Pd$_{5}$BH$_{4}$ (R$\bar{3}$m) / r²SCAN / bulk modulus 157 GPa